Within PBEsol on r2SCAN+rVV10 geometries, a shorted capacitor of polar (Pca21) Hf0.5Zr0.5O2 (001) between W(110) electrodes (8 cation planes thick, ordered alloy, bcc W strained to fit the film, abrupt single-domain model, polarization counted from cubic fluorite, with La in place of all the outermost cations and 1/2 O removed for each outermost cation at its top interface) (remark: not checked against measurements) is found to have a ΦBn(P↑) − ΦBn(P↓), averaged over both interfaces of -0.51 eV and an energy difference between polarization states (up minus down) of -0.28 J m⁻².